DFT (PBEsol) gives the (11-20) surface of ScNbC2 [R-3m] (9.5 Å film) a density of states within about 0.2 eV of the Fermi level of 0.296 states/eV per atom.